{"compound": "C9H16BNS", "space_group": "Cc", "method": "r2SCAN+rVV10", "V/N [A^3/atom]": 9}
{"compound": "ScCoIrSi2", "space_group": "I-4m2", "method": "r2SCAN meta-GGA", "V/N [A^3/atom]": 15}
{"compound": "LiY5S8", "space_group": "I-4", "method": "r2SCAN meta-GGA", "V/N [A^3/atom]": 21}
{"compound": "Pd2CuAu4", "space_group": "C2/m", "method": "r2SCAN meta-GGA", "V/N [A^3/atom]": 16}
{"compound": "LiGaZrCl6", "space_group": "P-31c", "method": "r2SCAN+rVV10", "V/N [A^3/atom]": 25}
{"compound": "Ni2Pt", "space_group": "Fmm2", "method": "r2SCAN meta-GGA", "V/N [A^3/atom]": 12}
{"compound": "Cs2TlSb", "space_group": "Imm2", "method": "r2SCAN+rVV10", "V/N [A^3/atom]": 44}
{"compound": "Rb2CdHf3O8", "space_group": "R3m", "method": "r2SCAN meta-GGA", "V/N [A^3/atom]": 18}
{"compound": "Y3Ga9Al2", "space_group": "Immm", "method": "r2SCAN meta-GGA", "V/N [A^3/atom]": 19}
{"compound": "CsTl2VCl6", "space_group": "R-3", "method": "r2SCAN+U+rVV10", "V/N [A^3/atom]": 31}
{"compound": "Ca2MgCu2", "space_group": "C2/c", "method": "r2SCAN meta-GGA", "V/N [A^3/atom]": 23}
{"compound": "Zr7Zn", "space_group": "Fm-3m", "method": "r2SCAN meta-GGA", "V/N [A^3/atom]": 22}